Calculated properties

| Crystal | Case | Theory | Remark | Equivalent single-line IR intensity of the bleach (peak-height basis, per cell) [km/mol] |
|---|---|---|---|---|
| hydroxylated α-cristobalite SiO2(101) (single silanols, 4.9 OH/nm²) | loss peak (mostly the O-H stretch of weakly hydrogen-bonded OH bonded to Si) in the infrared difference spectrum (after less before, reacting groups only, field normal to the surface, 20 cm-1 line width) of the step O-H* + SiH3(NiPr2) → O-SiH3* + HNiPr2, simulation cell of 1.6 nm² | r2SCAN+rVV10 | not checked against measurements; the product may have lower forms | 18 |
| otherwise adsorbate-free Si(001)(2×1) | loss peak (mostly the Ge-H stretch of GeH bonded to three Si) in the infrared difference spectrum (after less before, reacting groups only, field normal to the surface, 20 cm-1 line width) of the step H* + H* → H2(g) (at the two atoms of one dimer (Si-H and Ge-H)), simulation cell of 2.4 nm² | r2SCAN+rVV10 | not checked against measurements; this method's intensities are noisy on Si and Ge, and weak ones by twofold or more; the product may have lower forms | 18 |
| hydroxylated α-Al2O3(0001) surface with 15.3 bridging OH groups per nm² | loss peak (mostly the O-H stretch of hydrogen-bonded OH bonded to two Al and Hf; the higher in wavenumber of 2 such) in the infrared difference spectrum (after less before, reacting groups only, field normal to the surface, 20 cm-1 line width) of the step O-HfCl3* + H2O → O-HfCl2(OH)* + HCl (earlier: HfCl4 binds at O-H and loses Cl as HCl), simulation cell of 1.4 nm² | r2SCAN+rVV10 | not checked against measurements; the product may have lower forms | 6.8 |
| AlN(10-10) fully covered with Al–NH2 and N–H groups (one adsorbate per top-layer Al or N) | loss peak (mostly the symmetric N-H stretch of weakly hydrogen-bonded NH2 bonded to Al) in the infrared difference spectrum (after less before, reacting groups only, field normal to the surface, 20 cm-1 line width) of the step N-H* + HfCl4 → N-HfCl3* + HCl, simulation cell of 0.9 nm² | r2SCAN+rVV10 | not checked against measurements; noisy force constants; the product may have lower forms | 1.2 |